First-principles data

When orthorhombic Co$_{2}$N [Pnnm] is calculated with RPA@r²SCAN, the enthalpy of formation is 0.2 eV/atom.